Computed values

crystal	space group	method	bulk modulus B0 [GPa]
K2C2O4 (potassium oxalate)	Pbam, orthorhombic	DFT (r2SCAN)	37